DFT results

GaSb (F-43m) with Si on 6.25% of the Sb sites (1.1×10²¹ cm⁻³), periodic array of neutral dopants, at the undoped r2SCAN+rVV10 lattice, no spin-orbit coupling
functional: LAK on r2SCAN geometries
remark: the same calculation in HSE06 missed its lab check
rigid-band blue shift of the absorption edge of the undoped host at the same hole density: 0.706 eV
rigid-band optical mass of the undoped host at the same hole density: 0.354 m0
rigid-band unscreened plasma energy of the pristine host at equal hole density: 2.07 eV

GaN (space group P63mc) doped with 2.7×10²¹ cm⁻³ Zr (6.25% of the Ga sublattice), periodic array of neutral dopants, at the undoped r2SCAN lattice, no spin-orbit coupling
functional: LAK on r2SCAN geometries
remark: the same calculation in HSE06 missed its lab check; dopant states pin the Fermi level, so the carrier count is an estimate
shift of the absorption onset to higher energy on filling the rigid bands of the undoped host with as many electrons: 1.744 eV
m*_opt (undoped host, rigid bands, same electron concentration): 0.517 m0
bare plasma frequency ωp of the pristine host under rigid-band n-type doping to the same carrier density: 2.13 eV

F-43m ZnSe host with iodine incorporated at 3.12% of the selenium lattice positions (6.9×10²⁰ cm⁻³), periodic array of neutral dopants, at the undoped r2SCAN lattice, no spin-orbit coupling
functional: TASK on r2SCAN geometries
remark: the same calculation in HSE06 missed its lab check; the sampled k-points may miss some valleys
optical gap widening in a charged cell of the undoped host with as many extra electrons and a uniform positive background: 1.122 eV
optical effective mass of the undoped host with the same number of electrons added in a jellium background: 0.409 m0
bare free-carrier plasmon energy of the impurity-free host with the same number of added electrons in jellium: 1.52 eV

MgZnO2 (Pmc2₁) with 3.12% Ga on the Mg site, 6.6×10²⁰ Ga atoms/cm³, ordered alloy, periodic array of neutral dopants, at the undoped r2SCAN lattice, no spin-orbit coupling
functional: r2SCAN
remark: the same calculation in HSE06 missed its lab check
shift of the absorption onset to higher energy on filling the rigid bands of the undoped host with as many electrons: 0.760 eV
m*_opt (undoped host, rigid bands, same electron concentration): 0.439 m0
bare plasma frequency ωp of the pristine host under rigid-band n-type doping to the same carrier density: 1.44 eV

GaN (space group P63mc) doped with 1.2×10²¹ cm⁻³ Ti (2.78% of the Ga sublattice), periodic array of neutral dopants, at the undoped r2SCAN lattice, site symmetry m, no spin-orbit coupling
functional: LAK on r2SCAN geometries
remark: the same calculation in HSE06 missed its lab check; another form is close in energy, and other methods may prefer it; dopant states pin the Fermi level, so the carrier count is an estimate
shift of the absorption onset to higher energy on filling the rigid bands of the undoped host with as many electrons: 0.315 eV
m*_opt (undoped host, rigid bands, same electron concentration): 0.249 m0
bare plasma frequency ωp of the pristine host under rigid-band n-type doping to the same carrier density: 0.636 eV

F-43m CdTe host with chlorine incorporated at 6.25% of the tellurium lattice positions (9.0×10²⁰ cm⁻³), periodic array of neutral dopants, at the undoped r2SCAN+rVV10 lattice, no spin-orbit coupling
functional: TASK on r2SCAN geometries
remark: the same calculation in HSE06 missed its lab check; the sampled k-points may miss some valleys
optical gap widening in a charged cell of the undoped host with as many extra electrons and a uniform positive background: 1.104 eV
optical effective mass of the undoped host with the same number of electrons added in a jellium background: 0.416 m0
bare free-carrier plasmon energy of the impurity-free host with the same number of added electrons in jellium: 1.73 eV